Calculated properties

At the optB88-vdW level, AlBP2 (P3m1, No. 156) shows an enthalpy of formation of -0.32 eV per atom. At the DFT (PBEsol) level, ordered Hg0.5Zn0.5Se (P63mc, No. 186) shows an enthalpy of formation of -0.40 eV per atom. According to AM05, SrCdIn (C2/m, No. 12) (remark: doubtful: it includes the strain energy of another functional's geometry) has an enthalpy of formation of -0.41 eV per atom. At the DFT-LDA level, MgB2SiN4 (I-42m, No. 121) (remark: doubtful: it includes the strain energy of another functional's geometry) shows an enthalpy of formation of -1.08 eV per atom. According to DFT (PBEsol), Cu3SbTe4 (I-42m, No. 121) has an enthalpy of formation of -0.01 eV per atom. According to DFT (PBEsol), Sn6CSi3 (R3m, No. 160) has an enthalpy of formation of 0.35 eV per atom. At the DFT (PBEsol) level, TaPtCuZn (F-43m, No. 216) shows an enthalpy of formation of -0.31 eV per atom. At the MS-PBEl level, LaNi2Sn (R-3m, No. 166) shows an enthalpy of formation of -0.49 eV per atom. According to r2SCAN meta-GGA, YSc5N6 (P-3m1, No. 164) has an enthalpy of formation of -2.13 eV per atom. At the HSE06 hybrid DFT level, BaZnAl3 (I4mm, No. 107) shows an enthalpy of formation of -0.28 eV per atom. At the PET-OMat-S (machine-learned potential) level, NiCo2Ga3 (P4/mmm, No. 123) shows an enthalpy of formation of -0.29 eV per atom. According to DFT-LDA, RhCu2 (P-62m, No. 189) (remark: doubtful: it includes the strain energy of another functional's geometry) has an enthalpy of formation of 0.21 eV per atom. At the DFT-LDA level, BeCd3Se2Te2 (C2, No. 5) (remark: doubtful: it includes the strain energy of another functional's geometry) shows an enthalpy of formation of -0.45 eV per atom. According to PBEsol+D3(BJ), NaAuP2 (Cm, No. 8) has an enthalpy of formation of -0.15 eV per atom. At the DFT-LDA level, Rb2CdF2Cl2 (I4/mmm, No. 139) (remark: doubtful: it includes the strain energy of another functional's geometry) shows an enthalpy of formation of -2.26 eV per atom. At the r2SCAN meta-GGA level, MgCu2SnTe4 (I-42m, No. 121) shows an enthalpy of formation of -0.38 eV per atom. At the PET-MAD-S 1.6 (machine-learned potential) level, HfAl5 (Cmmm) shows an enthalpy of formation of -0.24 eV per atom. According to SevenNet-0 (machine-learned potential), Sr2AlBiO6 (I4/m, No. 87) has an enthalpy of formation of -2.27 eV per atom. According to r2SCAN+SOC, SnSi6C (P3m1, No. 156) has an enthalpy of formation of 0.42 eV per atom. At the DFT (PBEsol) level, Sr2ZrAlO6 (Fm-3m, No. 225) shows an enthalpy of formation of -3.06 eV per atom. At the r2SCAN meta-GGA level, ordered Ba0.5Ca0.5AgAs0.5P0.5 (C2/m, No. 12) shows an enthalpy of formation of -0.89 eV per atom. At the rev-vdW-DF2 level, Au4H4SeS3 (Cm) (remark: doubtful: it includes the strain energy of another functional's geometry) shows an enthalpy of formation of -0.08 eV per atom. At the DFT (PBEsol) level, V2MoCu (P4/mmm, No. 123) shows an enthalpy of formation of 0.06 eV per atom. According to r2SCAN-L, VPtAl2 (P4/mmm, No. 123) has an enthalpy of formation of -0.61 eV per atom. At the DFT (PBEsol) level, ZrRuNiSi2 (I-4m2) shows an enthalpy of formation of -0.84 eV per atom. At the MACE-MPA-0 (machine-learned potential) level, cubic antiperovskite Ba3SnO shows an enthalpy of formation of -1.45 eV per atom. At the DFT (PBEsol) level, Cs5F4Br (C2/m, No. 12) shows an enthalpy of formation of -2.48 eV per atom. At the r2SCAN+SOC level, Cd3Zn3Se5Te (P3m1, No. 156) (remark: doubtful: it includes the strain energy of another functional's geometry) shows an enthalpy of formation of -0.73 eV per atom. At the optPBE-vdW level, W2Mo4RuAg (Pmmm) shows an enthalpy of formation of 0.27 eV per atom. At the HSE06 hybrid DFT level, Ge3C (P3m1, No. 156) (remark: doubtful: it includes the strain energy of another functional's geometry) shows an enthalpy of formation of 0.61 eV per atom. According to DFT (PBEsol), MgY2HfO6 (R-3, No. 148) has an enthalpy of formation of -3.44 eV per atom. According to r2SCAN meta-GGA, Os4Al3Si (P4/mmm, No. 123) has an enthalpy of formation of -0.46 eV per atom.